First-principles data

[PBE0-D3(BJ)/SMD//B3LYP-D4] aqueous Si(OSiH₃)₂F-OSiH₃ + NH₂O⁻ reaction (Si–O cleavage, SiO₂ cluster model), extra explicit waters: 3, etchant: 1 M, mechanism: associative (remark: this method missed its lab check): Gibbs energy of activation at 25 °C taken as the largest increase from the reactants or any preceding minimum = 56.4 kJ/mol, log10(k_Eyring/s⁻¹) per bond at 25 °C with 1 mol/L etchant = 2.9
[r2SCAN-D4/SMD//B3LYP-D4] Si–N bond rupture upon HF attack on the silicon nitride model compound Si(NHSiH₃)₂(NH₂)-NH₂ in aqueous media, extra explicit waters: 3, etchant: 1 M, mechanism: associative (remark: this method missed its lab check; ωB97M-V's Si-N barriers are far below those from measured etch rates): Gibbs energy of activation at 25 °C taken as the largest increase from the reactants or any preceding minimum = 24.4 kJ/mol, log10(k_Eyring/s⁻¹) per bond at 25 °C with 1 mol/L etchant = 8.5